1. kesterite-type SnZnCu2S4: r²SCAN G 32 GPa, Young modulus 85 GPa
2. BeCo3Ce2 (space group R-3m): GGA-PBE G 37.1 GPa, Young modulus 101 GPa
3. HgVO3 (space group P-1): r2SCAN+rVV10 G 22 GPa, Young modulus 59 GPa
4. Co3CaB2 (space group P6/mmm): r²SCAN G 130 GPa, Young modulus 320 GPa
5. PdSrTeO6 (space group P312): r2SCAN+rVV10 G 49 GPa, Young modulus 128 GPa
6. SnCuAc (space group P63/mmc): r²SCAN G 34 GPa, Young modulus 87 GPa
7. MoP3S2 (space group P-3m1): r2SCAN+rVV10 G 34 GPa, Young modulus 81 GPa
8. LiAlB4 (space group Immm): GGA-PBE G 112 GPa, Young modulus 273 GPa